Calculated properties

crystal & system & functional & remark & mean length of the bonds involved in the stretch [angstrom] & bond-parallel Cartesian force constant k$_{∥}$ between the two bonded atoms [eV/Å²] & H···O hydrogen bond distance [angstrom] \\
\hline
Q³ α-cristobalite SiO$_{2}$(101) surface (4.9 SiOH nm⁻²) & band of the O-H stretch of weakly hydrogen-bonded OH bonded to Ru and Si (one mode per cell) at the reacting site after the step O-Ru(EtCp)* + N2H4 → O-Ru(NHNH2)* + EtCpH (earlier: Ru(EtCp)(dmpd) binds at O-H and loses dmpd as Hdmpd; dmpd = 2,4-dimethylpentadienyl), A$_{cell}$ = 1.6 nm² & r2SCAN+rVV10 & the product may have lower forms & 0.974 & 44.6 & 2.21 \\